Simulation summary

- Bi1 Ca1 I1 O2(100) in No. 107, 4.0 Å film: HISS+SOC computed smallest valence-to-conduction band gap at the same k-point 3.373 eV
- Ir1 P1 Te1(010) in No. 29, 12.1 Å film: GW (G0W0 from r2SCAN) computed smallest valence-to-conduction band gap at the same k-point 1.376 eV